Simulation summary

## Cd2OSe(110) surface (Cmc2_1), 7.2 Å film
LDA results
remark: doubtful: it includes the strain energy of another functional's geometry
γ_surf: 0.54 J m⁻²

## Pt4S4Se3Te (Pm), Cl substitutional on S (site 3 of 4), 1 in 8
rVV10 results
DOS near E_F (about ±0.4 eV): 0.306 states/eV per atom

## HfNbCSn(11-20) surface (P6_3mc), 8.1 Å film
HSE06 results
calculated band gap: 0.00 eV

## ordered W0.5Mo0.5Si(110) surface (P4mm), 11.2 Å film
MS-PBEl results
remark: doubtful: it includes the strain energy of another functional's geometry
γ_surf: 2.39 J m⁻²